First-principles data

| Formula | Symmetry | Case | Theory | Remark | Result |
|---|---|---|---|---|---|
| Bi2RuFeO6 | R3, #146 | lead on the iron site (PbFe), 1 in 4 | r²SCAN+rVV10 | not the ground state | density of states within about 0.4 eV of the Fermi level 0.272 states/eV per atom; spin polarisation near the Fermi level -83.75 %; net spin moment of the cell 20 μB; largest spin moment on one atom 3.707 μB |
| ordered Mg0.5Zn0.5SnO3 | R3, #146 | - | HSE06@PBE | - | theoretical widest gap near the Fermi level 3.492 eV; theoretical gap between filled and empty levels 3.492 eV |
| Sn4SiGeN8 | Pm | Al substituting for Sn (site 3 of 4), 25% Al | HSE06 | doubtful | net spin moment of the cell 1 μB |
| ZnGeAs2 | - | (110)-oriented film, about 8 Å thick, with P for the outermost As | PBEsol | - | ionization potential 5.04 eV |